First-principles data

CsRb₂SbCl₆ (R3) by r2SCAN+rVV10 => E_form -1.8 eV/atom
Fe2MnSb (Fm-3m) by r²SCAN => E_form 0.2 eV/atom
RbLaPuCl₆ (P-31c) by r2SCAN+rVV10 => E_form -2.5 eV/atom
SrPt2Al9 (I41/amd) by r²SCAN => E_form -0.5 eV/atom
Cu₂NiO₂ (C2/c) by r2SCAN+U => E_form -0.7 eV/atom
SrTiPt (P4/nmm) by r²SCAN => E_form -0.7 eV/atom
MoCrFe (Imma) by r²SCAN => E_form 0.2 eV/atom
CsBa₂NpI₈ (P2/m) by r2SCAN+U => E_form -1.8 eV/atom
Fr(NH₃)₂NH₂ (C222₁) by r2SCAN+rVV10 => E_form -0.4 eV/atom
KNiBr₃ (Pnma) by r2SCAN+U+rVV10 => E_form -1.2 eV/atom
Sc₂TiSi₂ (P4/mbm) by r²SCAN => E_form -0.8 eV/atom
MoRh₆Sn (P4/mmm) by r²SCAN => E_form -0.3 eV/atom